Simulation summary

Within DFT (r2SCAN), AgPbBr3 (Pm) (+1.2% biaxial strain in the (001) plane) (remark: doubtful: two programs disagree under PBEsol) is found to have a maximum distance from Br to its first-shell neighbors of 3.101 Å. Within DFT (r2SCAN), ZnCd₃Mg₂O₆ (C2) (remark: without LO-TO splitting) is found to have an ω_max(Γ) of 639 cm-1. Within PET-MAD-S 1.6 (machine-learned potential), Zn2SnSiP4 (I-4) is found to have an elastic modulus C44 of 59.26 GPa, a Voigt-Reuss-Hill Poisson ratio ν_VRH of 0.245, an aggregate compressional wave velocity VP of 5.746 km/s, an aggregate shear-wave velocity VS of 3.339 km/s and a θD from elastic constants of 401.5 K. SnTaHf₂ (Ama2) was studied in PET-OMat-S (machine-learned potential), where its cell volume per atom equals 20.7 A^3/atom.